DFT results

Within HSE06 hybrid DFT, NaY3F10 (Fm-3m) is found to have a computed band gap of 8.70 eV.